Computed values

## LiCmSiO4 [P21/c]
r²SCAN results
enthalpy of formation: -3.13 eV atom⁻¹

## CdGe2Na2Se6 [#9]
r²SCAN+rVV10 results
enthalpy of formation: -0.71 eV atom⁻¹